{"compound": "pristine β-Si3N4(10-10)", "system": "surface N atom (bonded to 3 Si; 2.0 Å below the adsorbate-free surface's top heavy atom; one of 3 alike) beside intact adsorbed EtOH, coverage 0.76 per nm²", "method": "r2SCAN on r2SCAN+rVV10 geometries", "remark": "a bond of the surface opens", "Bader charge on N in the ground state [e]": -2.32, "Bader charge on core-ionised N, counting the hole's positive charge [e]": -1.75, "full span of initial-state N 1s XPS shifts within the set of like atoms (highest − lowest) [eV]": 0.32}
{"compound": "hydroxyl-terminated monoclinic HfO2 (-111) (terminal OH: 2.3 nm⁻², bridging OH: 2.3 nm⁻², H2O: 2.3 nm⁻²)", "system": "N atom (bonded to 2 C and Hf; N-C 1.45 Å, N-Hf 2.07 Å; one of 2 alike) of intact adsorbed Hf(NMe2)4, coverage 0.76 per nm²", "method": "r2SCAN on r2SCAN+rVV10 geometries", "remark": "at best metastable, as a reacted form is lower; a bond of the surface opens", "Bader charge on N in the ground state [e]": -1.28, "Bader charge on core-ionised N, counting the hole's positive charge [e]": -1.20, "adsorbate's uptake of Bader electrons in response to core ionisation (overstates the charge transfer)": 0.13}